First-principles data

Crystal, Space group, Case, Functional, "Shortest Cr–As bond length, q = +1 [Å]", Cr dopant offset from the lattice site at q = +1 [Å], "Shortest Cr–As bond length, q = 0 [Å]", Cr dopant offset from the lattice site at q = 0 [Å], "Shortest Cr–As bond length, q = -1 [Å]", Cr dopant offset from the lattice site at q = -1 [Å]
ordered AlSb0.125As0.875, "F-43m, no. 216", "substitutional Cr on the Al site, site 16e of an ordered alloy, neighbours 3×As and 1×Sb, ⟨d⟩ = 2.49 Å", r²SCAN, 2.43, 0.10, 2.46, 0.19, 2.48, 0.19